With r2SCAN meta-GGA, we obtain for Y2C3N6 [C2/m] an a of 14.29 angstrom, a unit-cell edge length b of 3.775 angstrom, a lattice parameter c of 5.224 angstrom, a density of 3.529 g/cm³, a mean nearest-neighbour (NN) spacing of 1.426 angstrom and a conventional unit cell angle β of 95.91 °.
With r2SCAN meta-GGA, we obtain for V5Ir [Cmmm] (+3% biaxial strain in the (100) plane) an a of 4.155 angstrom, a unit-cell edge length b of 12.91 angstrom, a lattice parameter c of 3.047 angstrom, a density of 9.084 g/cm³, a mean nearest-neighbour (NN) spacing of 2.576 angstrom and a shortest bond length from V to its first coordination sphere of 2.576 angstrom.
Calculations on Ba5ZnCd5 [Amm2] (ε_biax = -1% in the (001) plane) with r2SCAN meta-GGA yield an a of 11.44 angstrom, a unit-cell edge length b of 6.220 angstrom, a lattice parameter c of 10.88 angstrom, a density of 5.639 g/cm³, a mean nearest-neighbour (NN) spacing of 3.280 angstrom and a shortest bond length from Zn to its first coordination sphere of 2.840 angstrom.
With DFT (PBEsol), we obtain for PbSnSeTe [P4mm] (uniaxially strained by -1.5% along [001]) an a of 4.392 angstrom, a lattice parameter c of 12.28 angstrom, a density of 7.468 g/cm³, a mean nearest-neighbour (NN) spacing of 3.002 angstrom, a shortest bond length from Se to its first coordination sphere of 2.958 angstrom and a distance from selenium to the furthest atom in its first coordination sphere of 3.106 angstrom.
Calculations on AuIn [Pnma] (uniaxially strained by +3.6% along [100]) with r2SCAN meta-GGA yield an a of 7.103 angstrom, a unit-cell edge length b of 3.831 angstrom, a lattice parameter c of 6.273 angstrom, a density of 12.13 g/cm³, a mean nearest-neighbour (NN) spacing of 2.816 angstrom and a shortest bond length from Au to its first coordination sphere of 2.816 angstrom.
Calculations on Mn3Co2Ni7 [Pmmm] (uniaxially strained by -2.25% along [100]) with DFT (PBEsol) yield an a of 3.388 angstrom, a unit-cell edge length b of 3.534 angstrom, a lattice parameter c of 10.61 angstrom, a density of 9.067 g/cm³, a mean nearest-neighbour (NN) spacing of 2.443 angstrom and a shortest bond length from Co to its first coordination sphere of 2.434 angstrom.
Calculations on Fe9Ge [C2/m] (spin-restricted) with DFT (PBEsol) yield an a of 12.49 angstrom, a unit-cell edge length b of 3.751 angstrom and a lattice parameter c of 4.853 angstrom.
Calculations on MnFe [Cmmm] with DFT (PBEsol) (remark: doubtful) yield an a of 3.468 angstrom, a unit-cell edge length b of 10.38 angstrom, a lattice parameter c of 3.473 angstrom, a density of 8.827 g/cm³, a mean nearest-neighbour (NN) spacing of 2.435 angstrom and a shortest bond length from Mn to its first coordination sphere of 2.437 angstrom.
With r2SCAN meta-GGA, we obtain for Pd5Zn3 [Cmmm] (-3% biaxial strain in the (010) plane) an a of 6.643 angstrom, a unit-cell edge length b of 8.512 angstrom, a lattice parameter c of 3.950 angstrom, a density of 10.83 g/cm³, a mean nearest-neighbour (NN) spacing of 2.557 angstrom and a shortest bond length from Pd to its first coordination sphere of 2.470 angstrom.
With DFT (PBEsol), we obtain for LaFe2C2 [I4/mmm] an a of 3.420 angstrom, a lattice parameter c of 10.27 angstrom, a density of 7.594 g/cm³ and a mean nearest-neighbour (NN) spacing of 2.123 angstrom.
With r2SCAN meta-GGA, we obtain for Mg2SnHg2Te5 [R3m] an a of 4.303 angstrom, a lattice parameter c of 53.12 angstrom, a density of 7.056 g/cm³ and a mean nearest-neighbour (NN) spacing of 2.994 angstrom.
Calculations on ordered Hf0.2Ti0.8S2 [P-3m1] with r2SCAN+D3(BJ) yield an a of 3.454 angstrom, a lattice parameter c of 28.57 angstrom, a density of 3.884 g/cm³, a mean nearest-neighbour (NN) spacing of 2.442 angstrom, a shortest bond length from Hf to its first coordination sphere of 2.498 angstrom and a distance from hafnium to the furthest atom in its first coordination sphere of 2.498 angstrom.